Computed values

Formula & Space group & Functional & Remark & E$_{form}$ [eV atom⁻¹] \\
\hline
TaRu$_4$CN$_4$ & P3m1, No. 156 & mBEEF & doubtful: it includes the strain energy of another functional's geometry & 0.43 \\
BeZn$_2$Se$_3$ & P3m1, No. 156 & PBEsol & - & -0.68 \\
VPtTe$_4$ & P-3m1, No. 164 & r²SCAN+rVV10 & - & -0.43 \\
NiPtCuAl & Pmmm, No. 47 & OFR2 & - & -0.56 \\